Nb4AlSiC2 (#187), (11-20) face, film thickness 6.3 Å by DFT-PBEsol => work function 3.82 eV
LiMnSb (#129), neutral Sb antisite on the Mn site, supercell of 24 atoms by AM05 => net spin moment of the cell 4 μB, largest spin moment on one atom 3.949 μB
double perovskite Ba2YSbO6, Mo dopant on a Sb site, substitution level 1/4 by DFT-r2SCAN => net spin moment of the cell 1 μB, largest spin moment on one atom 0.616 μB
BaMgAg (#62), In dopant on a Mg site, substitution level 1/8 by MS0 (remark: doubtful: it includes the strain energy of another functional's geometry) => substitution energy -0.63 eV